Simulation summary

1. tetragonal Ba5Hf4S13(102) surface [I4/mmm, no. 139], outermost layer BaS, subsurface HfS2: r²SCAN+rVV10 perpendicular relaxation of the outermost barium atoms away from the slab's central plane -0.41 Å, perpendicular relaxation of the outermost sulfur atoms away from the slab's central plane -0.34 Å
2. 4H-CSi, complex of the silicon vacancy and carbon-site boron: hybrid DFT (HSE06) (remark: B_C–v_Si(0) can rearrange into a lower defect; B_C–v_Si can rearrange into a lower defect; v_Si can rearrange into a lower defect) pairing energy for B(C)[0] + V(Si)[0] -> (B(C)–V(Si))[0] (energy cost of separating the pair) 1.91 eV
3. monoclinic Al4P6S18 [C2, no. 5], sulfur-site arsenic, 4c site (0.08, 0.18, 0.23): r²SCAN+rVV10 with HSE06 band edges zero-phonon line for electron capture in charge state 0 1.93 eV, relaxation energy E_rel (electron capture, initial charge 0) 0.64 eV, mean phonon energy ħω for electron capture at q = 0 37 meV, HR factor S, lower limit (e⁻ capture, charge state 0) 17.2, classical barrier for nonradiative electron capture in the 0 charge state 0.66 eV, emission maximum assuming radiative electron capture by a center of charge 0 1.29 eV
4. monoclinic Al2Ca4O11Si2 [C2, no. 5], aluminum-site magnesium: r²SCAN with HSE06 band edges (remark: further charges may be stable) PL FWHM (300 K, electron capture, initial charge 0) 0.77 eV